r²SCAN gives a C_O center in low quartz (SiO₂) (spin-polarized, total moment 1 μB at charge state +1 and 2 μB at charge state 0, not the lowest-energy structure but a metastable one at charge state 0) (remark: one charge is never the lowest (negative U); one vibration describes it poorly; from an extrapolated curve; such values missed their lab check) a S (q = 0, from the q = +1 geometry) of 150. HSE06 gives a Ni_Hf center in m-HfO₂ (net magnetization 2 μB (q = -2), 1 μB (q = -3)) (remark: one vibration describes it poorly; such values missed their lab check) a S (q = -2, from the q = -3 geometry) of 58, an effective vibrational energy ħΩ of the charge -2 state along the -2/-3 configuration coordinate of 24 meV and an effective vibrational energy ħΩ of the charge -3 state along the -2/-3 configuration coordinate of 18 meV. r²SCAN gives a Hᵢ center in alpha-Al₂O₃ (space group #167) (net magnetization 0 μB (q = +1), 1 μB (q = 0)) (remark: one charge is never the lowest (negative U); one vibration describes it poorly; such values missed their lab check) a S (q = +1, from the q = 0 geometry) of 25, an effective vibrational energy ħΩ of the charge +1 state along the +1/0 configuration coordinate of 160 meV and an effective vibrational energy ħΩ of the charge 0 state along the +1/0 configuration coordinate of 73 meV. HISS predicts that the (V_O–N_O) defect complex in indium gallium zinc oxide (InGaZnO₄) (space group #10) (cation-ordered, O sites with 2 Ga + 2 Zn (mean 2.03 Å) and 3 In + 1 Zn (mean 2.12 Å) neighbours, moment 0 μB in charge state +3 and 1 μB in charge state +2) (remark: one charge is never the lowest (negative U); a lower electronic state was found; the pair isn't bound at some charges; one vibration describes it poorly; such values missed their lab check) has a S (q = +3, from the q = +2 geometry) of 83, an effective vibrational energy ħΩ of the charge +3 state along the +3/+2 configuration coordinate of 28 meV and an effective vibrational energy ħΩ of the charge +2 state along the +3/+2 configuration coordinate of 39 meV. r²SCAN gives the (Hᵢ–C_Si) defect complex in beta-Si₃N₄ (net magnetization 0 μB (q = -1), 1 μB (q = -2)) (remark: it has rearranged away from the named sites; one charge is never the lowest (negative U); one vibration describes it poorly; from an extrapolated curve; such values missed their lab check) a S (q = -2, from the q = -1 geometry) of 43. HISS gives a Ge_N center in gallium nitride (GaN) (spin-polarized, total moment 1 μB at charge state +4 and 2 μB at charge state +3, not the lowest-energy structure but a metastable one at charge state +4) (remark: it has rearranged away from the named sites; one charge is never the lowest (negative U); the same atoms are lower as another defect; the spin is unsure; a lower electronic state was found; one vibration describes it poorly; such values missed their lab check) a S (q = +4, from the q = +3 geometry) of 38, an effective vibrational energy ħΩ of the charge +4 state along the +4/+3 configuration coordinate of 22 meV, a S (q = +3, from the q = +4 geometry) of 87, an effective vibrational energy ħΩ of the charge +3 state along the +4/+3 configuration coordinate of 23 meV and an emission linewidth at 0 K for electron capture by the +4 charge state of 0.40 eV. DD-r2SCAN predicts that a Nb_Si center in zinc-blende Si₀.₅Ge₀.₅ (space group #216) (atomically ordered alloy, net magnetization 0 μB/cell (q = +1), 1 μB/cell (q = 0)) (remark: one vibration describes it poorly; such values missed their lab check) has a S (q = +1, from the q = 0 geometry) of 9.4, an effective vibrational energy ħΩ of the charge +1 state along the +1/0 configuration coordinate of 14 meV, a S (q = 0, from the q = +1 geometry) of 37, an effective vibrational energy ħΩ of the charge 0 state along the +1/0 configuration coordinate of 13 meV and an emission linewidth at 0 K for electron capture by the +1 charge state of 0.04 eV. HISS predicts that a vacancy of Zr in monoclinic ZrO2 (space group P21/c) (net spin 0 μB at charge 0 and 1 μB at charge -1) (remark: a lower electronic state was found; one vibration describes it poorly; from an extrapolated curve; such values missed their lab check) has a S (q = -1, from the q = 0 geometry) of 140.